Calculations on ordered W0.375Mo0.625 in Pmm2 with r²SCAN yield a shear modulus of 139 GPa and a Young's modulus of 360 GPa.
Calculations on SrCrN2 in P2_1/c with r²SCAN yield a shear modulus of 28 GPa and a Young's modulus of 76 GPa.
Calculations on Sr3BeO4 in Pnma with r2SCAN+rVV10 yield a shear modulus of 56 GPa and a Young's modulus of 140 GPa.
Calculations on SrO2·8H2O in P2/c with r²SCAN yield a shear modulus of 16 GPa and a Young's modulus of 42 GPa.
Calculations on Sr2AuO3 in C2/m with r²SCAN yield a shear modulus of 37 GPa and a Young's modulus of 98 GPa.
With r²SCAN, we obtain for magnesium hexafluorostannate in R-3 a shear modulus of 31 GPa and a Young's modulus of 63 GPa.
With r2SCAN+rVV10, we obtain for ordered Hg0.75Zn0.25F in P2_1/c a shear modulus of 17 GPa and a Young's modulus of 45 GPa.
With r2SCAN+U+rVV10, we obtain for Ni3Mo4O15 in P-1 a shear modulus of 49 GPa and a Young's modulus of 129 GPa.